PET-MAD-S 1.6+D3(BJ) (machine-learned potential) gives Al2B4N5As (space group Amm2) (remark: without LO-TO splitting) a maximum zone-center phonon frequency (no LO-TO splitting) of 1674 cm^-1.
PBE+D3 gives wurtzite AlP (space group P63mc) (at 1.5 GPa) a static dielectric constant κ of 10. In experiments on AlP (F-43m) at ambient pressure, the static permittivity is 9.8 (300 K).